According to optB88-vdW, the (100) surface plane of Ag2CoSn intermetallic [P4/nmm, no. 129] (8.2 Å thick film) has an average DOS within approximately ±0.2 eV of the Fermi level of 0.826 states/eV per atom.
According to PBE+U, a sheet of MgMnZn2Cl8 has a magnetic moment per atom of 0.4 μB per atom.